Computed values

crystal & space group & system & theory & remark & result \\
\hline
tetragonal Cd$_3$Mg$_2$Se$_2$Te$_3$ & I$\bar{4}$m2 & point defect Bi$_{Mg}$, 1 in every 6 substituted & DFT-PBEsol & doubtful: the moment doesn't fit the electron count, so bands are partly filled on this k-mesh & net μ$_{spin}$ per cell 0.631 μ_B; maximum spin magnetic moment on a single atom 0.191 μ_B \\
Na2BSO4F3 & P-1 & N substituting for O (site 2 of 4), 6.25% N & DFT-PBEsol & - & net μ$_{spin}$ per cell 1 μ_B; maximum spin magnetic moment on a single atom 0.478 μ_B \\
orthorhombic As$_3$BGaIn & Imm2 & point defect Cd$_{In}$, 1 in every 5 substituted & DFT (r2SCAN) & doubtful & net μ$_{spin}$ per cell 0.481 μ_B; maximum spin magnetic moment on a single atom 0.058 μ_B \\
orthorhombic AsFO & Pna2$_1$ & point defect Si$_{As}$, 1 in every 8 substituted & r²SCAN+D3(BJ) & - & net μ$_{spin}$ per cell 1 μ_B; maximum spin magnetic moment on a single atom 0.139 μ_B \\
hexagonal Mn$_4$AlSnC$_2$ (manganese aluminum tin carbide) & P$\bar{6}$m2 & point defect Vac$_{Al}$ (q = 0), periodic cell with 32 atoms & DFT-PBEsol & not the ground state; doubtful & net μ$_{spin}$ per cell 29.12 μ_B \\
AsSBr & P21/m & Si substituting for As, 1 in 8 & DFT (LDA) & - & net μ$_{spin}$ per cell 1 μ_B; maximum spin magnetic moment on a single atom 0.234 μ_B \\
hexagonal Ta$_3$VN$_4$ (tantalum vanadium nitride) & P$\bar{6}$m2 & point defect Va$_{V}$ (q = 0), periodic cell with 32 atoms & optB86b-vdW & doubtful: the moment doesn't fit the electron count, so bands are partly filled on this k-mesh & net μ$_{spin}$ per cell 1.246 μ_B; maximum spin magnetic moment on a single atom 0.401 μ_B \\
orthorhombic CuCoNiO$_4$ (copper cobalt nickel oxide) & Imma & point defect Cl$_{O}$ (next to 1 Co, 1 Cu and 2 Ni), 1 in every 16 substituted & DFT (r2SCAN) & - & net μ$_{spin}$ per cell 1 μ_B \\
hexagonal Ca$_2$IN & P6$_3$/mmc & point defect Vac$_{N}$ (q = 0), periodic cell with 32 atoms & DFT-PBEsol & doubtful & net μ$_{spin}$ per cell 0.333 μ_B; maximum spin magnetic moment on a single atom 0.013 μ_B \\
monoclinic Rb$_2$Ag$_4$S$_3$ (rubidium silver sulfide) & C2/m & point defect Pb$_{Ag}$ (8-fold site), Pb doping level: 12.5% & DFT (LDA) & doubtful & net μ$_{spin}$ per cell 0.000 μ_B; maximum spin magnetic moment on a single atom 0.000 μ_B \\
InGa3N4 & P-4m2 & neutral In vacancy, 32-atom cell & DFT (r2SCAN) & - & net μ$_{spin}$ per cell 3 μ_B; maximum spin magnetic moment on a single atom 0.581 μ_B \\
Al2B4N5As & R3 & Cd substituting for Al (site 2 of 2), 1 in 8 & DFT-PBEsol & - & net μ$_{spin}$ per cell 1 μ_B; maximum spin magnetic moment on a single atom 0.105 μ_B \\